Computed values

Compound	Symmetry	System	Method	Remark	log10 permeability in atoms/(m·s) at 100 °C	log10 permeability in atoms/(m·s) at 400 °C	log10 permeability in atoms/(m·s) at 800 °C
cubic CoAl	Pm3̄m	diffusion of interstitial Ar, argon pressure of 1 bar, dilute limit assumed, ignoring compound formation	PBEsol + harmonic transition-state theory on rescaled r2SCAN geometries and vibrations	not checked against measurements; run without spin, though r2SCAN would give the crystal moments; the small cell strains the interstitial, raising its energy; the small cell strains the saddle, raising its energy	-160.5	-82.1	-45.8
ScAl	Pm-3m	He migration by the interstitial mechanism, under 1 bar of He, as if the solution stayed dilute and no compound formed	PBEsol + harmonic transition-state theory on rescaled r2SCAN geometries and vibrations	not checked against measurements	-26.6	-7.3	1.6
orthorhombic ZrSi₂	Cmcm	diffusion of interstitial Cl, parallel to [100], the direction of highest diffusivity, in 1 bar HCl + 1 bar H₂, treated as a dilute solid solution with no compound phases, at equilibrium Cl replaces one Si and pushes it off its site	RPBE + harmonic transition-state theory on rescaled r2SCAN geometries and vibrations	not checked against measurements; one saddle of the network is mostly a move of host atoms, with an assumed prefactor; reaching this path from the most stable site may cost more	-65.7	-28.8	-11.6
hexagonal Ti₅Si₃	P6₃/mcm	diffusion of interstitial B, fastest direction: [001], at 1 bar B₂H₆ and 1 bar H₂, dilute limit, compound formation neglected	RPBE + harmonic transition-state theory on rescaled r2SCAN geometries and vibrations	not checked against measurements; beyond the dilute limit, so only a formal value	4.9	15.0	19.8
cubic PtAl₂	Fm3̄m	diffusion of interstitial I, I replacing Pt at rest, the Pt atom kicked out, gas reference I2 at 1 bar, dilute, no compounds formed	r2SCAN + harmonic transition-state theory	not checked against measurements; the lowest interstitial has a host atom off its site, which may take a high barrier to reach; in the undisturbed crystal it would dissolve less, bind to vacancies much more strongly and perhaps move faster	-48.2	-18.5	-4.7
Ti	P63/mmc	N migration by the interstitial mechanism, in the fastest direction, within the (001) plane, under 1 bar each of NH3 and H2, as if the solution stayed dilute and no compound formed	PBEsol + harmonic transition-state theory on rescaled r2SCAN geometries and vibrations	the same calculation in r2SCAN missed its lab check on diffusivities; beyond the dilute limit, so only a formal value	36.2	30.9	28.7
trigonal Ni₂Al₃	P3̄m1	diffusion of interstitial S, ground state S_Ni with the Ni atom pushed out, fast direction lying in (001), p(S₂) = 1 bar, infinite dilution, compound formation suppressed	RPBE + harmonic transition-state theory on rescaled r2SCAN geometries and vibrations	not checked against measurements; the lowest interstitial has a host atom off its site, which may take a high barrier to reach; in the undisturbed crystal it would dissolve less, bind to vacancies more strongly and perhaps move faster; one saddle of the network is mostly a move of host atoms, with an assumed prefactor; reaching this path from the most stable site may cost more	-4.4	5.6	10.3
cubic Fe	Im3̄m	diffusion of interstitial Cl, FM, p(HCl) = p(H₂) = 1 bar, dilute limit assumed, compound formation neglected	RPBE + harmonic transition-state theory	not checked against measurements; the small cell strains the interstitial, raising its energy; the small cell strains the saddle, raising its energy	-62.5	-27.0	-10.4
hexagonal TaN	P6̄m2	diffusion of interstitial Cl, in its stable configuration Cl displaces N and occupies its site, along [001], where diffusion is fastest, Cl₂ pressure of 1 bar, dilute limit assumed, compound formation neglected	RPBE + harmonic transition-state theory on rescaled r2SCAN geometries and vibrations	not checked against measurements; the small cell strains the interstitial, raising its energy; the small cell strains the saddle, raising its energy; a lower path may have been missed; reaching this path from the most stable site may cost more	-155.2	-78.3	-42.6
trigonal Ta₂C	P3̄m1	diffusion of interstitial O, fast-diffusion direction, which lies in the (001) plane, H₂O/H₂ atmosphere at 1 bar per gas, dilute-limit model excluding compound formation	r2SCAN+rVV10 + harmonic transition-state theory on rescaled r2SCAN geometries and vibrations	not checked against measurements; one saddle of the network is mostly a move of host atoms, with an assumed prefactor; beyond the dilute limit, so only a formal value	-3.9	6.8	11.9
tetragonal RuO₂	P4₂/mnm	diffusion of interstitial B, fastest direction: [001], at 1 bar B₂H₆ and 1 bar H₂, dilute limit, compound formation neglected	PBEsol + harmonic transition-state theory on rescaled r2SCAN geometries and vibrations	not checked against measurements; run without spin, though r2SCAN would give the crystal moments; beyond the dilute limit, so only a formal value	32.0	30.0	29.2